DFT results

r2SCAN with semicore states predicts that an O atom (bonded to 4 Zn at 1.90 to 2.03 Å) in a-InGaZnO4 at a low density of 4.75 g/cm³ (quenched sample no. 6, free of defects) (remark: such values missed their lab check; a learned potential made the glass) has a ¹⁷O quadrupole coupling C_Q (eQV_zz/h) of 1.83 MHz.